Simulation summary

We ran RPBE//r²SCAN+rVV10 on an inhibitor layer of butyl(dimethylamino)dimethylsilane (bound by SiMe2(nBu)(NMe2) → SiC8H20N* + ½ H2) on bare ruthenium(0001) (surface cell area 1.57 nm²) (remark: r2SCAN+rVV10 missed its lab check on layers' densities and losses) and found that its saturation coverage (until sites run out or further molecules gain over 1.4 eV less than the first) is 1.9 molecules per nm².
We ran r²SCAN+rVV10 on an inhibitor layer of acetone (bound by acetone → C3H5O* + ½ H2) on bare tungsten(110) (surface cell area 1.48 nm²) (remark: this method missed its lab check on layers' densities and losses) and found that its saturation coverage (until sites run out or further molecules gain over 1.9 eV less than the first) is 4.7 molecules per nm².